| crystal | space group | case | method | result | experiment |
|---|---|---|---|---|---|
| MoN₂Zr(111) surface | Pnma, no. 62 | - | DFT (r2SCAN) | surface energy γ 2.1 J/m2 | - |
| monoclinic ZrO2 | P21/c | - | DFT (r2SCAN) | E_form -3.7 eV atom⁻¹ | formation enthalpy -1100 kJ/mol (monoclinic, 298 K) |
| AlCoCsF₆(101) surface | Imma, no. 74 | - | DFT (r2SCAN) | surface energy γ 0.6 J/m2 | - |
| AgCd2InS4 | Pmn21 | (120) surface | r²SCAN+rVV10 | surface energy γ 0.5 J/m2 | - |